Simulation summary

compound	symmetry	case	functional	remark	result
KAuS3	C2/c	(001) surface, 10.3 Å film	r²SCAN+D3(BJ)-ATM	-	E_vac − E_VBM 5.12 eV
ordered Ta₀.₂Nb₀.₈Mo(1 1 0)	P4/mmm	4.5 Å film	r²SCAN+SOC	doubtful: it includes the strain energy of another functional's geometry	surface energy σ 2.80 J/m^2